ZrAuCd4 (space group P6/mmm) by PET-OMAD-S (machine-learned potential) (remark: without LO-TO splitting) → highest phonon wavenumber at q = 0 (without LO–TO splitting) 174 cm^-1
PtN2O2 (space group R-3m, No. 166) by SevenNet-l3i5+D3(BJ) (machine-learned potential) (remark: without LO-TO splitting) → highest phonon wavenumber at q = 0 (without LO–TO splitting) 2419 cm^-1
IrSi (space group P4/nmm) by r²SCAN (remark: without LO-TO splitting) → highest phonon wavenumber at q = 0 (without LO–TO splitting) 390 cm^-1
magnesium boron nitride (space group P4/mmm, No. 123), +2.4% uniaxial strain along [001] by r²SCAN (remark: without LO-TO splitting) → highest phonon wavenumber at q = 0 (without LO–TO splitting) 1756 cm^-1